Compound & Symmetry & Theory & Calculated band gap [eV] \\
\hline
Rb12Th6P2Se17 & #1 & HSE06 & 1.92 \\